First-principles data

We ran DFT-HSE06 on rocksalt magnesium sulfide [No. 225] and found that its calculated least direct gap is 4.86 eV.